Calculated properties

Crystal  System  Functional  Remark  Result
C on O's site near the interface of amorphous HfO2 on amorphous In3GaZn2O8  0.5 Å into the amorphous In3GaZn2O8 from interface 1  TASK  one site in one model; a metastable level in HSE06; the glass itself may hold the carrier; the same calculation in HSE06 missed its lab check  thermodynamic transition level ε(-1/-2) relative to the valence band maximum of amorphous In3GaZn2O8 2.06 eV
oxygen interstitial close to the amorphous Al2O3/amorphous In3GaZn2O8 interface  7.3 Å into the amorphous In3GaZn2O8 from interface 2, bonded to 1 In + 1 O + 1 Zn at charge +2, bonded to 2 In + 2 Zn at charge -2  r2SCAN  one site in one model; the glass itself may hold the carrier; not converged with the cell's size; the same calculation in HSE06 missed its lab check  thermodynamic transition level ε(+2/0) relative to the valence band maximum of amorphous In3GaZn2O8 0.12 eV